An As-on-N substitution (As_N) in w-aluminium nitride (charge +3, spin 1/2, about C1 symmetry, nucleus: Al with 3 N at 1.83 to 1.87 Å and 1 As at 2.28 Å, 2.28 Å from the atom with the most spin) was studied in hybrid DFT (HSE06) (remark: the isotropic part lacks core polarization), where its isotropic component of the aluminum-27 hyperfine interaction equals -14.3 MHz and its ²⁷Al dipolar hyperfine coupling b (A_∥ = a_iso + 2b) equals 0.13 MHz. Within PBEsol on HSE06 geometries, a H–C defect pair (H_i–C_Al) in corundum (aluminum(III) oxide) (charge -1, spin 1/2, about C1 symmetry, nucleus: Al with 6 O at 1.77 to 2.04 Å, 2.79 Å from the atom with the most spin) (remark: this charge is never the stable one; the isotropic part lacks core polarization) is found to have an isotropic component of the aluminum-27 hyperfine interaction of 35.3 MHz and a ²⁷Al dipolar hyperfine coupling b (A_∥ = a_iso + 2b) of 2.33 MHz.